Ge5C3 in P-43m / HSE06 / computed gap between filled and empty levels 0.000 eV
Al2 Ga4 N3 P3 in P3m1, #156, C_N (site 1 of 3), 16.7% C substitution / revPBE / computed gap between filled and empty levels 0.000 eV
Pb1 S1 Se1 Sn1 in R3m, #160, Bi_Sn, 1 in every 7 substituted / BLYP / computed gap between filled and empty levels 0.000 eV
2H-MoSSe, Bi_Mo, 1 in every 8 substituted / SCAN / computed gap between filled and empty levels 0.000 eV
cubic RuSe2 / PBEsol / computed gap between filled and empty levels 0.167 eV
ordered W0.5Mo0.5O3 in P4mm, #99, N_O (next to 1 W), 4.17% N substitution / PBEsol / computed gap between filled and empty levels 0.000 eV
Pd1 Pt1 Ru2 Si4 in Pm, #6, Zn_Ru (site 2 of 2), 12.5% Zn substitution / PBE0 (remark: doubtful: the step to a band edge, which was taken from another method's bands, may not hold here) / computed gap between filled and empty levels 0.000 eV
N3 Nb2 Ta1 in R32, #155, neutral Va_Ta, 24-atom simulation cell, -1% equibiaxial strain parallel to (0001) / mBJ (remark: doubtful: the moment doesn't fit the electron count, so bands are partly filled on this k-mesh) / computed gap between filled and empty levels 0.000 eV
In2 S3 in Cc, #9, Mg_In (4-fold site), 25% Mg substitution / HSE06@PBE / computed gap between filled and empty levels 1.288 eV / net spin moment of the cell 1 μB / largest spin moment on one atom 0.297 μB
WMoSe2Te2 in P3m1, Sb substituting for W, under +2.25% of biaxial strain in the (0001) plane, 1 in 4 / PBE / computed gap between filled and empty levels 0.000 eV
ordered CoGe0.125Si0.875 in R3, #146, Au_Co (site 4 of 4), 1 in every 16 substituted / PBEsol / computed gap between filled and empty levels 0.000 eV
Ge, N_Ge, 6.25% N substitution / HSEsol (remark: doubtful: the step to a band edge, which was taken from another method's bands, may not hold here) / computed gap between filled and empty levels 0.000 eV
ordered Ge0.125Si0.875 in R3m, #160, neutral Cu_i, 32 atoms/cell / LDA / computed gap between filled and empty levels 0.000 eV
MgAgAs-type LuNiSb / PBEsol / computed gap between filled and empty levels 0.193 eV
Ga2AlAs3 in P-4m2, neutral As vacancy (site 3 of 3), 24-atom cell / PBEsol / computed gap between filled and empty levels 0.000 eV
Sc2GaAlO6 in Cm, N substituting for O (next to 1 Al, 1 Ga and 2 Sc), 1 in 24 / HSE03 / computed gap between filled and empty levels 2.062 eV / net spin moment of the cell 1 μB / largest spin moment on one atom 0.562 μB
Ag1 As1 Ca1 in P31m, #157, neutral Va_As (next to 6 Ag and 3 Ca), 27 atoms/cell / LAK / computed gap between filled and empty levels 0.000 eV
ordered In0.8Ga0.2As in R3m, #160, neutral Va_As (site 1 of 5), 30 atoms/cell / WC (remark: doubtful: the moment doesn't fit the electron count, so bands are partly filled on this k-mesh) / computed gap between filled and empty levels 0.000 eV
Hf3ZrS3Se5 in P3m1, Bi substituting for Hf (site 3 of 3), 1 in 9 / PBE+D3(BJ) / computed gap between filled and empty levels 0.000 eV
Ge4 Si5 Sn3 in P3m1, #156, As_Ge (site 4 of 4), 1 in every 12 substituted / LDA / computed gap between filled and empty levels 0.000 eV
t-Te, I_Te, +1.2% biaxial strain in the (0001) plane, 1/27 doping / PBE / computed gap between filled and empty levels 0.000 eV
Al2PAs in R3m, neutral As-on-P antisite, under +1.2% of biaxial strain in the (0001) plane ({111} on the underlying cubic axes), 52-atom cell / PBE (remark: doubtful) / computed gap between filled and empty levels 1.434 eV
As7 Ga3 In4 in Cm, #8 / PBEsol / computed gap between filled and empty levels 0.000 eV
trigonal Se in P3221, Cl substituting for Se, 1 in 27 / r2SCAN / computed gap between filled and empty levels 0.000 eV
ordered Cd0.5Zn0.5S in P3m1, #156, neutral Zn_i, 36 atoms/cell / HSE06@PBE / computed gap between filled and empty levels 1.423 eV
ordered Cd0.25Hg0.75Se in P-42m, #111, neutral Va_Cd, 32-atom simulation cell, -0.5% equibiaxial strain parallel to (001) / r2SCAN / computed gap between filled and empty levels 0.000 eV
Nb1 S1 Se1, 2D slab / PBE / computed gap between filled and empty levels 0.000 eV
TiPb2S6 in P-3m1, N substituting for S (site 1 of 3), 16.7% N / PBE+D3(BJ) (remark: doubtful: the moment doesn't fit the electron count, so bands are partly filled on this k-mesh) / computed gap between filled and empty levels 0.000 eV
open-framework Si (Si24) in Cmcm, C substituting for Si (site 3 of 3), 1 in 36 / HSE06@PBE / computed gap between filled and empty levels 0.699 eV
ordered CuIn0.5Ga0.5O2 in P-3m1, #164, neutral O_i, 32 atoms/cell / PBEsol (remark: doubtful: the moment doesn't fit the electron count, so bands are partly filled on this k-mesh) / computed gap between filled and empty levels 0.000 eV
ordered Cd0.5Hg0.5Se0.5Te0.5 in R3m, #160, Cl_Se, 1 in every 7 substituted / PBEsol / computed gap between filled and empty levels 0.000 eV
ordered Cd0.5Zn0.5S0.5Se0.5 in Cm, #8, neutral Zn_i, 36 atoms/cell / HSE06@PBE / computed gap between filled and empty levels 0.726 eV